First-principles data

At the r²SCAN level, tetragonal LuZn12 (I4/mmm, no. 139) shows a real part of the relative permittivity at 633 nm of 2.6 and an ε_2 at 633 nm of 34.
According to r²SCAN, tetragonal Ca2LaAu3 (P4/mmm, no. 123) has a 450 nm reflectance of 27 %, a 550 nm reflectance of 59 %, a 633 nm reflectance of 70 % and a 650 nm reflectance of 70 %.
According to r²SCAN, monoclinic Sc2CrFeSi2C (Cm, no. 8) has an average Bader volume of Sc of 10.7 Å^3, an average Bader volume of Cr of 11.4 Å^3, an average Bader volume of Fe of 13.1 Å^3, an average Bader volume of Si of 19.9 Å^3 and an average Bader volume of C of 13.5 Å^3.
At the r²SCAN level, rhombohedral CaAu4ZnAl2 (R-3m, no. 166) shows a bare plasma frequency ω_pl of 6.23 eV, an rms band velocity at the Fermi level of 9.55 ×10⁵ m/s, a ρλ of 12.6 ×10⁻¹⁶ Ω m², a lowest plasma frequency ω_p of 4.24 eV, a largest principal plasma frequency of 7.02 eV and a ρ_0λ along the best axis of 10.4 ×10⁻¹⁶ Ω m².
According to r²SCAN+rVV10, monoclinic C17H18O5 (C2, no. 5) has an electron density-of-states effective mass of 15 mₑ, a CB effective density of states at room temperature of 1.5e+21 per cm³, a gap to the next-higher conduction band of 0.00 eV, a m_h* (DOS) of 18 mₑ, a N_v at room temperature of 1.9e+21 per cm³ and an energy spacing of the two uppermost valence bands of 0.00 eV.
At the r²SCAN+rVV10 level, monoclinic K3MnPu2Se6 (C2/m, no. 12) shows a Pu 5f-band center vs. E_F (occupied states) of -1.40 eV, a number of 4p electrons per selenium atom in filled states of 4.8 and a Se 4p-band center vs. E_F (occupied states) of -2.48 eV.
According to r²SCAN, tetragonal Cu3BSe4 (I-42m, no. 121) has a real part of the relative permittivity at 633 nm of -1.3 and an ε_2 at 633 nm of 1.6.
At the r²SCAN level, tetragonal BaNb2O6 (barium metaniobate) (P4/m, no. 83) shows an electron density-of-states effective mass of 3.5 mₑ, a CB effective density of states at room temperature of 1.7e+20 per cm³, a gap to the next-higher conduction band of 0.00 eV, a m_h of 3.2 mₑ, a m_h* (DOS) of 7.1 mₑ and a N_v at room temperature of 4.8e+20 per cm³.